Simulation summary

1. the reaction NiCl2* → NiCl* + Cl* on Ni-terminated δ-Ni2Si(100) (axes b < a < c) precovered with 5.7 I per nm², 1.05 nm² cell: optB88-vdW//rev-vdW-DF2 (remark: the same calculation in rev-vdW-DF2 missed its lab check on clean surfaces' barriers; the barrier may be too low, as DFT didn't follow the whole path) reverse reaction barrier with respect to separately adsorbed products 0.94 eV, transition-state energy referenced to the vapor-phase reactant -2.62 eV, difference in gas-referenced transition-state energy between the covered and clean surfaces (covered − clean) 0.92 eV
2. H loss from SiH$_2$Cl$_2$* to give SiHCl$_2$* and H* on the Si-terminated (110) facet of Mo$_3$Si already carrying 8.9 Cl adatoms per nm², in-plane cell area 1.35 nm²: optB88-vdW//rev-vdW-DF2 (remark: the same calculation in rev-vdW-DF2 missed its lab check on clean surfaces' barriers; the layer rearranges into a higher form than its reference, and a lower one may exist; the barrier may be too low, as DFT didn't follow the whole path) reverse reaction barrier with respect to separately adsorbed products 0.98 eV
3. the reaction OH* → H* + O* on Rh(111) precovered with 9.9 O per nm², 1.01 nm² cell: r2SCAN+rVV10//rev-vdW-DF2 (remark: the same calculation in rev-vdW-DF2 missed its lab check on clean surfaces' barriers; the layer rearranges into a higher form than its reference, and a lower one may exist; the search may have missed a lower arrangement of the layer; the slab's lower magnetic state isn't used) reverse reaction barrier with respect to separately adsorbed products 0.93 eV
4. bond-breaking step CH$_3$CH$_2$I* → CH$_2$CH$_2$I* + H* on iodine-precovered molybdenum (110), 5.3 I nm⁻², in-plane cell area 1.12 nm²: optB88-vdW//rev-vdW-DF2 (remark: the same calculation in rev-vdW-DF2 missed its lab check on clean surfaces' barriers; the layer rearranges into a higher form than its reference, and a lower one may exist; the barrier may be too high, as the path starts above the reactants' lowest state; the saddle is mainly another motion than the bond's breaking; further bonds break past the saddle) reverse reaction barrier with respect to separately adsorbed products 0.09 eV
5. SiH$_2$Cl$_2$* → SiH$_2$Cl* + Cl* on Si-terminated NiSi$_2$(111) with 8.7 Cl nm⁻² preadsorbed, in-plane cell area 1.15 nm²: rev-vdW-DF2 (remark: this method missed its lab check on clean surfaces' barriers; the surface itself rearranges; the layer rearranges into a higher form than its reference, and a lower one may exist; the barrier may be too high, as the path starts above the reactants' lowest state) reverse reaction barrier with respect to separately adsorbed products 1.37 eV
6. dissociation of adsorbed N$_2$H$_4$ to adsorbed NH$_2$NH and H on Ir(111) with 3.1 preadsorbed acetylacetonate ligands per nm², 1.61 nm² cell, acac: acetylacetonate: RPBE//rev-vdW-DF2 (remark: the layer rearranges into a lower form than its reference; the layer rearranges into a higher form than its reference, and a lower one may exist; the layer has a lower arrangement that the search missed; the barrier may be too high, as the path starts above the reactants' lowest state; the search may have missed a lower arrangement of the layer) reverse reaction barrier with respect to separately adsorbed products 0.98 eV
7. NiCl$_2$* → NiCl* + Cl* on Si-precovered Ni/Si-terminated NiSi(111) (2.6 Si/nm²), in-plane cell area 1.16 nm²: optB88-vdW//rev-vdW-DF2 (remark: the same calculation in rev-vdW-DF2 missed its lab check on clean surfaces' barriers) reverse reaction barrier with respect to separately adsorbed products 0.81 eV, transition-state energy referenced to the vapor-phase reactant -3.31 eV, difference in gas-referenced transition-state energy between the covered and clean surfaces (covered − clean) 0.51 eV
8. reaction Si$_3$H$_8$* → SiH$_3$SiH$_2$* + SiH$_3$* on Co/Si-terminated CoSi(100) precovered with 3.4 CO per nm², in-plane cell area 1.17 nm²: rev-vdW-DF2 (remark: this method missed its lab check on clean surfaces' barriers; the barrier may be too low, as DFT didn't follow the whole path) reverse reaction barrier with respect to separately adsorbed products 2.16 eV, transition-state energy referenced to the vapor-phase reactant -1.85 eV, difference in gas-referenced transition-state energy between the covered and clean surfaces (covered − clean) 1.22 eV
9. the reaction HCHO* → HCO* + H* on Ru(0001) precovered with 2.5 acac per nm², 1.59 nm² cell, acac: acetylacetonate: rev-vdW-DF2 (remark: this method missed its lab check on clean surfaces' barriers; an adsorbed state may be short-lived) reverse reaction barrier with respect to separately adsorbed products 0.84 eV
10. SiH$_3$CH$_3$* → SiH$_2$CH$_3$* + H* over Si-terminated NbSi$_2$(10$\bar{1}$2) in the presence of 7.8 CH$_3$ per nm², in-plane cell area 1.53 nm²: RPBE//rev-vdW-DF2 (remark: the surface itself rearranges; the layer rearranges into a higher form than its reference, and a lower one may exist; an adsorbed state may be short-lived; the barrier may be far too high, as the path may not begin at the reactant's lowest pose; may include a further rebuilding of the surface) reverse reaction barrier with respect to separately adsorbed products 0.85 eV
11. CH$_3$CHCH$_2$* → CH$_2$CHCH$_2$* + H* on Al/Rh-terminated RhAl(110) with 5.9 preadsorbed Al(CH$_3$) per nm², in-plane cell area 1.01 nm²: rev-vdW-DF2 (remark: this method missed its lab check on clean surfaces' barriers; the surface itself rearranges; an adsorbed state may be short-lived; the layer rearranges into a higher form than its reference, and a lower one may exist) reverse reaction barrier with respect to separately adsorbed products 1.30 eV
12. NiCl$_2$* → NiCl* + Cl* on Al/Ni-terminated NiAl(110) with 7.5 preadsorbed CH$_3$ per nm², in-plane cell area 0.94 nm²: optB88-vdW//rev-vdW-DF2 (remark: the same calculation in rev-vdW-DF2 missed its lab check on clean surfaces' barriers; the layer rearranges into a lower form than its reference; an adsorbed state may be short-lived; the layer has a lower arrangement that the search missed; the saddle has no imaginary mode on a rigid slab; the layer rearranges into a higher form than its reference, and a lower one may exist; the barrier may be too low, as DFT didn't follow the whole path) reverse reaction barrier with respect to separately adsorbed products 1.54 eV
13. elementary step RuCl$_2$* → RuCl* + Cl* on RuSi(110) (CsCl structure, Ru/Si termination) precovered with 14.4 Si nm⁻², in-plane cell area 0.97 nm²: optB88-vdW//rev-vdW-DF2 (remark: the same calculation in rev-vdW-DF2 missed its lab check on clean surfaces' barriers; an adsorbed state may be short-lived; the surface itself rearranges; the saddle has no imaginary mode on a rigid slab; a lower path, on which other bonds change too, may exist) reverse reaction barrier with respect to separately adsorbed products 0.98 eV
14. the reaction Si2H6* → 2 SiH3* on Si-terminated PtSi(011) (axes b < a < c) precovered with 15.8 Si per nm², 1.58 nm² cell: rev-vdW-DF2 (remark: this method missed its lab check on clean surfaces' barriers; the surface itself rearranges; the layer rearranges into a lower form than its reference; the search may have missed a lower arrangement of the layer) reverse reaction barrier with respect to separately adsorbed products 2.47 eV
15. dissociation of adsorbed OH into adsorbed H and O on the Si-terminated (112) surface of tetragonal WSi$_2$ precovered with 14.5 O per nm², in-plane cell area 1.24 nm²: optB88-vdW//rev-vdW-DF2 (remark: the same calculation in rev-vdW-DF2 missed its lab check on clean surfaces' barriers; the surface itself rearranges; the layer rearranges into a lower form than its reference; the layer rearranges into a higher form than its reference, and a lower one may exist; the layer has a lower arrangement that the search missed; may include a further rebuilding of the surface) reverse reaction barrier with respect to separately adsorbed products 2.06 eV
16. reaction Ta(Cp)* → Ta* + (Cp)* on Si-terminated TaSi2(10-12) precovered with 15.7 Si per nm², in-plane cell area 1.53 nm²: optB88-vdW//rev-vdW-DF2 (remark: the same calculation in rev-vdW-DF2 missed its lab check on clean surfaces' barriers; the surface itself rearranges; the layer rearranges into a lower form than its reference; an adsorbed state may be short-lived; the layer has a lower arrangement that the search missed; the layer is metastable; DFT didn't follow the whole path) reverse reaction barrier with respect to separately adsorbed products 2.40 eV